Calculated properties

formula  space group  theory  magnetic moment at the nickel sites with 4f moments omitted [Bohr magnetons]  magnetic moment at the cobalt sites with 4f moments omitted [Bohr magnetons]
Pr2NiCoO6  R-3  r2SCAN+U  1.53  1.43